aluminum antimonide [F-43m, cubic], primary knock-on antimony atom, E_PKA = 14.3 eV, one run, T = 0 K, 144 atoms, CN = 4 (Al), initial velocity along [1 0.08 0.09], 55° off the PKA→bonded neighbor vector, impact parameter b = 1.6 Å to Al 4.9 Å ahead | RPBE on r2SCAN geometries (remark: not checked against measurements) | stored energy of the relaxed damage 6.66 eV
hydroxylated α-Al₂O₃(0001) with a bridging OH density of 15.3 nm⁻², band of the O-H stretch of weakly hydrogen-bonded OH bonded to two Al (one mode per cell) at the reacting site after the step O-MoCl4* + H2O → O-MoCl3(OH)* + HCl (earlier: MoCl5 binds at O-H and loses Cl as HCl), 1.4 nm² supercell | PBEsol (remark: the product may have lower forms) | mean internuclear distance r of the bonds taking part in the stretch 0.972 Å